Simulation summary

crystal; space group; system; theory; result
La4GePTe2; P2/m; -; WC; electronic density of states near the Fermi level (within about 0.4 eV) 0.338 states/eV per atom
A15 Nb3Si; Pm-3n; -; optB88-vdW; electronic density of states near the Fermi level (within about 0.4 eV) 1.125 states/eV per atom
LaSc2Al3N6; P3m1; on the lattice of YSc2Al3N6; GGA-PBEsol; electronic density of states near the Fermi level (within about 0.4 eV) 0.190 states/eV per atom
L12 CrPd3; Pm-3m; ε_[001] = -0.5%, uniaxial; DFT-LDA; "electronic density of states near the Fermi level (within about 0.4 eV) 1.216 states/eV per atom; maximum local spin moment 2.854 Bohr magnetons"